## a-In-Ga-O (cation ratio In:Ga = 2:1), O atom (bonded to 3 In and 1 Ga at 1.87 to 2.41 Å), defect-free, quenched sample 8
r²SCAN results
remark: such values missed their lab check; a learned potential made the glass
¹⁷O NMR quadrupolar coupling parameter C_Q: 1.86 MHz
quadrupolar asymmetry parameter ηQ: 0.80

## a-In-Ga-O (cation ratio In:Ga = 1:1), O atom (bonded to 3 In and 1 Ga at 1.88 to 2.32 Å), defect-free, quenched sample 7
HSE06 on r2SCAN geometries results
remark: such values missed their lab check; a learned potential made the glass
¹⁷O NMR quadrupolar coupling parameter C_Q: -3.12 MHz